DFT results

| Crystal | Case | Method | Remark | Result |
|---|---|---|---|---|
| H interstitial near the Al2O3/Al0.25Ga0.75N(0001) interface | 4.6 Å into the Al0.25Ga0.75N from interface 1, the Ga face, (0001), of Al0.25Ga0.75N against Al2O3, bonded to 1 N at charge +1, bonded to 1 Al + 2 Ga at charge -1 | TASK | one site in one model; a metastable level in HSE06; the H stays a proton, with its electrons on the stack's own atoms; the same calculation in HSE06 missed its lab check | defect transition level (+1/0) above E_V of Al0.25Ga0.75N 3.57 eV |
| N vacancy near the interface of Si3N4 deposited on the polar faces of Al0.25Ga0.75N | 1.2 Å into the amorphous Si3N4 from interface 1, the metal face, (0001), of Al0.25Ga0.75N against Si3N4, at a site bonded to 1 Ga + 2 Si | r2SCAN | one site in one model; the glass itself may hold the carrier; the same calculation in HSE06 missed its lab check | defect transition level (+1/0) above E_V of Al0.25Ga0.75N 2.34 eV; defect transition level (0/-1) above E_V of Al0.25Ga0.75N 2.56 eV |